Computed values

Formula & Space group & Functional & Remark & B$_{0}$ [GPa] \\
\hline
ordered Sn$_{0.5}$Ge$_{0.5}$Se$_{0.5}$Te$_{0.5}$ & P4mm & PBEsol & - & 45 \\
Fe$_{2}$RhV & I4/mmm & PBEsol & doubtful & 193 \\
In$_{5}$Sr & F$\bar{4}$3m & PET-OMAD-S (machine-learned potential) & - & 39 \\
Al$_{3}$NiTa$_{2}$ & R$\bar{3}$m & MACE-MPA-0 (machine-learned potential) & - & 188 \\
Sc2HfPd & P4/mmm & PBEsol & - & 96 \\
VGa3 & I4/mmm & PBEsol & - & 130 \\
Ge$_{2}$LaMg & P4/mmm & PBEsol & - & 65 \\
MgO$_{4}$ScW & Imma & PBEsol & - & 187 \\
As$_{8}$NiPt$_{3}$ & R$\bar{3}$ & SevenNet-l3i5 (machine-learned potential) & - & 132 \\
HfPd5Zn & P4/mmm & PET-OMat-S (machine-learned potential) & - & 135 \\
SrYAgSe3 & Cmcm & PBEsol & - & 50 \\
Pb2ZrHfO6 & R3m & SevenNet-0 (machine-learned potential) & - & 121 \\
S$_{2}$Sc$_{2}$Se & Immm & PBEsol & - & 59 \\
Ag$_{2}$S$_{2}$Sr & P$\bar{3}$m1 & PBEsol & - & 66 \\
C$_{2}$GeHf$_{4}$P & P$\bar{6}$m2 & PET-OMAD-S (machine-learned potential) & - & 163 \\
CrHf$_{2}$N & P6$_{3}$/mmc & PBEsol & not the ground state & 157 \\
TaNbCo6 & Fm-3m & PBEsol & - & 268 \\
ordered In$_{0.8}$Al$_{0.2}$Sb$_{0.6}$P$_{0.4}$ & Cm & PET-OMAD-S (machine-learned potential) & - & 51 \\
Al$_{2}$GeSnSr$_{3}$ & Imm2 & PBEsol & - & 41 \\
TaTi$_{5}$ & P$\bar{6}$2m & EAM (force field) & doubtful: the cell is unstable against strain in DFT & 110 \\
Bi$_{2}$NiPd$_{8}$Pt & C2/m & PBEsol & - & 175 \\
Co$_{3}$Ta$_{4}$ & P6/mmm & PBEsol & - & 246 \\
La2AsSb & P4/mmm & PBEsol & - & 63 \\
Ge$_{2}$PbPt$_{3}$Ti$_{3}$ & I$\bar{4}$m2 & PBEsol & - & 156 \\
Ga$_{5}$PtZr$_{3}$ & P$\bar{6}$2m & PBEsol & - & 139 \\
AgCuIn2SeSTe2 & P1 & PBEsol & - & 54 \\
In$_{2}$O$_{2}$Se$_{2}$Zn & C2 & SevenNet-0 (machine-learned potential) & - & 48 \\
Nb4InGaC2 & P-6m2 & PBEsol & - & 183 \\
Na3AgAu2F6 & C2/m & PET-MAD-S 1.6 (machine-learned potential) & - & 42 \\
K2GeSnBi2 & P3m1 & HISS & - & 24 \\
Ca3GaO & Pm-3m & MACE-MPA-0 (machine-learned potential) & - & 53 \\
ordered CuInSe$_{0.5}$S$_{0.5}$Te & C2 & PBEsol & - & 59 \\